Calculations on Zr7HfSi10Se2 (space group No. 38) with DFT (r2SCAN) yield a mass per unit volume of 5.92 g/cm3, a formation energy with respect to competing phases of 11 meV/atom, an atomization energy per atom of 5.82 eV atom⁻¹ and a density of states at the Fermi energy of 0.28 per eV per atom.

Calculations on Sc2Hf2B7H (space group R-3m) with DFT (r2SCAN) yield a mass per unit volume of 7.40 g/cm3, a formation energy with respect to competing phases of 25 meV/atom, an atomization energy per atom of 6.50 eV atom⁻¹ and a density of states at the Fermi energy of 0.23 per eV per atom.

With DFT (r2SCAN), we obtain for ZrN (space group P63/mmc) a mass per unit volume of 7.23 g/cm3, an atomization energy per atom of 7.19 eV atom⁻¹ and a density of states at the Fermi energy of 0.10 per eV per atom. When ZrN (NaCl type, Fm-3m) is measured, the density is 7.349 g/cm³ (X-ray density) and the cohesive energy is 7.25 eV per atom.

Calculations on BeCdTe2 (space group No. 33) with r2SCAN+rVV10 yield a mass per unit volume of 5.63 g/cm3, a formation energy with respect to competing phases of 18 meV/atom and an atomization energy per atom of 3.03 eV atom⁻¹.

Calculations on AlMo2Nb2 (space group No. 166) with DFT (r2SCAN) yield a mass per unit volume of 8.12 g/cm3, a formation energy with respect to competing phases of 100 meV/atom, an atomization energy per atom of 5.68 eV atom⁻¹ and a density of states at the Fermi energy of 0.83 per eV per atom.

With r2SCAN+rVV10, we obtain for SnTiPbO6 (space group No. 29) a mass per unit volume of 7.39 g/cm3, a formation energy with respect to competing phases of 14 meV/atom and an atomization energy per atom of 5.28 eV atom⁻¹.

Calculations on Ir4HgCu4Ba7O24 (space group No. 3) with r2SCAN+U yield a mass per unit volume of 8.03 g/cm3.

Calculations on K5Mn2O12 (space group No. 2) with DFT (r2SCAN) yield a mass per unit volume of 2.67 g/cm3, a formation energy with respect to competing phases of 19 meV/atom and an atomization energy per atom of 3.83 eV atom⁻¹.

Calculations on Ni3Sr4O10 (space group No. 64) with DFT (r2SCAN) yield a mass per unit volume of 5.48 g/cm3, a formation energy with respect to competing phases of 26 meV/atom and an atomization energy per atom of 4.96 eV atom⁻¹.

With r2SCAN+rVV10, we obtain for MgAgKTe2 (space group No. 119) a mass per unit volume of 4.68 g/cm3, a formation energy with respect to competing phases of -11 meV/atom and an atomization energy per atom of 3.06 eV atom⁻¹.

Calculations on SrGeF6 (space group No. 148) with DFT (r2SCAN) yield a mass per unit volume of 4.65 g/cm3, a formation energy with respect to competing phases of -160 meV/atom and an atomization energy per atom of 4.70 eV atom⁻¹.

Calculations on Mg2BeGa4Al2Te12 (space group C2) with DFT (r2SCAN) yield a mass per unit volume of 4.83 g/cm3, a formation energy with respect to competing phases of 7 meV/atom and an atomization energy per atom of 3.10 eV atom⁻¹.

With hybrid DFT (HSE06), we obtain for LiMgNiZn3 (space group P3m1) a mass per unit volume of 5.61 g/cm3 and a formation energy with respect to competing phases of 59 meV/atom.

Calculations on ZrBeF6 (space group No. 62) with DFT-PBEsol yield a mass per unit volume of 3.43 g/cm3.

With DFT (r2SCAN), we obtain for NiP2 (space group Pbca) a mass per unit volume of 4.92 g/cm3, a formation energy with respect to competing phases of -56 meV/atom, an atomization energy per atom of 4.24 eV atom⁻¹ and a density of states at the Fermi energy of 0.03 per eV per atom. As measured, NiP2 (phase not stated) has a density of 4.7 g/cm³ (synthesised at 65 kbar).

With r2SCAN+rVV10, we obtain for RbSiF5 (space group No. 19) a mass per unit volume of 3.53 g/cm3, a formation energy with respect to competing phases of 1 meV/atom and an atomization energy per atom of 4.88 eV atom⁻¹.

With r2SCAN+U, we obtain for CuCr2O4 (space group I41/amd) a mass per unit volume of 5.40 g/cm3 and a formation energy with respect to competing phases of 15 meV/atom. As measured, it has a density of 5.4 g/cm³ (tetragonal, 298 K).

Calculations on Sn2Rb2O3 (space group No. 166) with DFT (r2SCAN) yield a mass per unit volume of 4.63 g/cm3, a formation energy with respect to competing phases of -61 meV/atom and an atomization energy per atom of 3.91 eV atom⁻¹.

Calculations on SnZn2Ge2O8 (space group No. 15) with DFT (r2SCAN) yield a mass per unit volume of 5.99 g/cm3 and an atomization energy per atom of 4.52 eV atom⁻¹.

With DFT (r2SCAN), we obtain for Cu4Ni15Co (space group No. 67) a mass per unit volume of 9.25 g/cm3, a formation energy with respect to competing phases of 29 meV/atom, an atomization energy per atom of 4.48 eV atom⁻¹ and a density of states at the Fermi energy of 0.94 per eV per atom.

With DFT (r2SCAN), we obtain for Zr6CuSi8S4 (space group Cmcm) a mass per unit volume of 5.04 g/cm3, a formation energy with respect to competing phases of 12 meV/atom, an atomization energy per atom of 5.66 eV atom⁻¹ and a density of states at the Fermi energy of 0.19 per eV per atom.

With r2SCAN+U, we obtain for V4Ca6KO17 (space group No. 12) a mass per unit volume of 2.97 g/cm3 and a formation energy with respect to competing phases of 97 meV/atom.

Calculations on InNi6Te2 (space group No. 107) with DFT (r2SCAN) yield a mass per unit volume of 8.81 g/cm3, a formation energy with respect to competing phases of 38 meV/atom, an atomization energy per atom of 3.99 eV atom⁻¹ and a density of states at the Fermi energy of 0.53 per eV per atom.

Calculations on Mo4UAl3O20 (space group No. 2) with DFT (r2SCAN) yield a mass per unit volume of 4.04 g/cm3, a formation energy with respect to competing phases of 117 meV/atom and an atomization energy per atom of 5.85 eV atom⁻¹.

Calculations on Pt2ZnAl2Si (space group P-4m2) with DFT (r2SCAN) yield a mass per unit volume of 8.92 g/cm3, a formation energy with respect to competing phases of 58 meV/atom, an atomization energy per atom of 4.85 eV atom⁻¹ and a density of states at the Fermi energy of 0.36 per eV per atom.

Calculations on InMg2Cu8KSi4Te4Se12 (space group No. 6) (spin-restricted) with DFT (r2SCAN) yield a mass per unit volume of 4.99 g/cm3, an atomization energy per atom of 3.47 eV atom⁻¹ and a density of states at the Fermi energy of 0.008 per eV per atom.

With DFT (r2SCAN), we obtain for LaY2Hf6N9 (space group P-31m) a mass per unit volume of 10.93 g/cm3, a formation energy with respect to competing phases of 44 meV/atom, an atomization energy per atom of 7.07 eV atom⁻¹ and a density of states at the Fermi energy of 0.25 per eV per atom.

Calculations on Zn3Sr3Ge4O14 (space group No. 1) with MS2 yield a mass per unit volume of 4.68 g/cm3.

Calculations on KBa8Cu8P8 (space group R3m) with r2SCAN+rVV10 yield a mass per unit volume of 5.11 g/cm3, a formation energy with respect to competing phases of 37 meV/atom, an atomization energy per atom of 4.03 eV atom⁻¹ and a density of states at the Fermi energy of 0.18 per eV per atom.

Calculations on Au16Zr36SiC18P (space group No. 6) with DFT (r2SCAN) yield a mass per unit volume of 9.14 g/cm3, an atomization energy per atom of 6.40 eV atom⁻¹ and a density of states at the Fermi energy of 0.70 per eV per atom.

With r2SCAN+rVV10, we obtain for WAl2N4 (space group No. 82) a mass per unit volume of 5.50 g/cm3 and an atomization energy per atom of 5.96 eV atom⁻¹.

Calculations on Bi4Pb3Pd3 (space group No. 63) with DFT (r2SCAN) yield a mass per unit volume of 11.07 g/cm3, a formation energy with respect to competing phases of 34 meV/atom, an atomization energy per atom of 3.15 eV atom⁻¹ and a density of states at the Fermi energy of 0.50 per eV per atom.